Simulation summary

At the r2SCAN+rVV10 level, the Cs2PtCl6 (111) [Fm-3m]/InSe (0001) [P63/mmc] interface shows a work of separation of 0.198 J/m², a shortest distance across of 3.55 Å and an interface dipole of -0.286 eV.
According to r2SCAN+rVV10 with HSE06 band edges, Bi (0001)/B2O3 (01−11) has an electron barrier of 2.75 eV.
At the HSE06 + spin-orbit coupling level, In0.0625Ga0.9375Sb/Al0.0625Ga0.9375Sb on GaSb(001) shows an electron barrier from the first layer into the second of 0.0892 eV, a hole barrier from the first layer into the second of 0.0514 eV, a theoretical first layer's gap of 0.499 eV and a theoretical second layer's gap of 0.640 eV.
At the r2SCAN+rVV10 level, Fm-3m PtSn2(110) on I4/mcm CuAl2(211) shows a work of separation of 1.64 J/m², a shortest distance across of 2.53 Å and a contact potential of 0.161 eV.
According to r2SCAN+rVV10, Pm-3m LaAlO3(110) on P42/mnm SnO2(100) has a work of separation of 2.00 J/m², a shortest distance across of 1.84 Å and an interface dipole of -1.10 eV.
According to HSE06 + spin-orbit coupling, Hg0.25Mg0.75Te/Hg0.125Mg0.875Te, coherently strained to (001)-oriented Hg0.25Mg0.75Te has an electron barrier from the first layer into the second of 0.518 eV, a hole barrier from the first layer into the second of 0.141 eV, a theoretical first layer's gap of 1.84 eV and a theoretical second layer's gap of 2.50 eV.
According to r2SCAN with hybrid band edges, amorphous Al0.5Ta0.5O1.22N0.52 on 4H-SiC (remark: a learned potential made the glass) has a hole barrier of 1.48 eV.
At the r2SCAN+rVV10 with HSE06 band edges level, a NdOBr (001) [P4/nmm]/SrZrO3 (100) [Pm-3m] heterostructure (remark: 4f levels left out) shows a valence offset (film less substrate) of -1.96 eV and a conduction offset (film less substrate) of -1.31 eV.